- ScI3/Al3Sc(111) adsorption system (Al/Sc-terminated, precovered with 10.3 Sc atoms nm⁻²), 1.16 nm² surface supercell: r2SCAN+rVV10//rev-vdW-DF2 (remark: the same calculation in rev-vdW-DF2 missed its lab check on clean surfaces; an adsorbed state may be short-lived; it may split as it lands) adsorption energy E_ads (negative = bound) -4.36 eV, change in adsorption energy relative to the clean surface (positive = weaker binding) -0.64 eV
- adsorbed W(CO)6 on a bare β-Si3N4 (0001) surface, 0.67 intact molecules per nm²: ωB97M-V//r2SCAN+rVV10 (remark: not checked against measurements; the surface is metastable, as it has a lower form) adsorption energy (negative if bound) -5.14 eV